1. AgPd₃Sr₂ in P6₃/mmc: DFT-r2SCAN nearest neighbours (Pd–Ag) 2.81 Å, nearest neighbours (Pd–Pd) 2.81 Å, nearest neighbours (Sr–Pd) 3.28 Å
2. CaSr₄Ge₃ in I4/mcm: DFT-r2SCAN nearest neighbours (Ge–Ge) 2.62 Å, nearest neighbours (Sr–Ge) 3.19 Å, nearest neighbours (Ca–Ge) 3.21 Å